* In3PAs2 in Pm, Fe substituting for In (site 3 of 6), 4.17% Fe: r2SCAN+rVV10 M_tot per cell 5 μ_B, largest atomic spin magnetic moment 3.590 μ_B